First-principles data

| Formula | Symmetry | Case | Theory | Result |
|---|---|---|---|---|
| Ta$_{3}$C | Cmcm, #63 | in the V$_{3}$C lattice | r2SCAN+rVV10 | D(E) averaged from about 0.2 eV below to about 0.2 eV above E$_{F}$ 0.369 states/eV per atom |
| NbNi$_{3}$ | Pmmn, #59 | -3% strain along [100], no Poisson relaxation | r2SCAN+rVV10 | D(E) averaged from about 0.2 eV below to about 0.2 eV above E$_{F}$ 0.600 states/eV per atom; energy relative to the unstrained structure 14.25 meV per atom; uniaxial stress (tension positive) -13.18 GPa |
| Zr$_{2}$ZnC | P6$_{3}$/mmc, #194 | - | LDA | D(E) averaged from about 0.2 eV below to about 0.2 eV above E$_{F}$ 0.786 states/eV per atom |
| In$_{2}$Ni$_{3}$As | R$\bar{3}$m, #166 | - | r2SCAN+rVV10 | D(E) averaged from about 0.2 eV below to about 0.2 eV above E$_{F}$ 0.437 states/eV per atom |